{"compound": "Cu2SiO3(SeO3)", "space_group": "P21/c", "method": "r2SCAN+rVV10", "volume [A^3/atom]": 12.1}